DFT results

* HfO2 (space group Pca2_1), complex of a lanthanum substitutional on hafnium and an oxygen monovacancy: HSE net spin moment (charge +2) 1 μB, net spin moment (charge +1) 0 μB, net spin moment (charge 0) 1 μB, net spin moment (charge -1) 0 μB, net spin moment (charge -3) 0 μB